DFT results

oxidation of the Si–Si bond in the silicon cluster model SiH2(OH)-SiH2F by HO2⁻ in aqueous solution, 3 additional explicit water molecules, 1 M etchant, stepwise oxidation by ωB97M-V/SMD//B3LYP-D4 (remark: this method missed its lab check) → gas-phase electronic part of the Gibbs energy barrier at 25 °C 25.5 kJ/mol, continuum solvation part of the Gibbs energy barrier at 25 °C 8.7 kJ/mol, zero-point part of the Gibbs energy barrier at 25 °C -6.6 kJ/mol, thermal enthalpy part of the Gibbs energy barrier at 25 °C -0.1 kJ/mol, entropic (-TΔS) part of the Gibbs energy barrier at 25 °C 0.3 kJ/mol
gas-phase dissociative ionization e⁻ + InH2(NMe2) → InH(NMe2)⁺ + H + 2 e⁻ by PBE0-D3(BJ)//ωB97X-D3(BJ) (remark: not checked against measurements) → thermochemical threshold energy at 0 K 9.41 eV
gas-phase negative ion formation via e⁻ + SiHBrI → SiHBr⁻ + I by ωB97M-V//ωB97X-D3(BJ) (remark: not checked against measurements) → thermochemical threshold energy at 0 K 0.51 eV
amorphous InGaZnO_x (In/Ga/Zn molar ratio 1/4/1), Ga atom (bonded to 4 O at 1.82 to 1.86 Å), no defects, quench #1 by LAK on r²SCAN geometries (remark: such values missed their lab check; a learned potential made the glass) → quadrupole coupling C_Q of ⁷¹Ga 9.1 MHz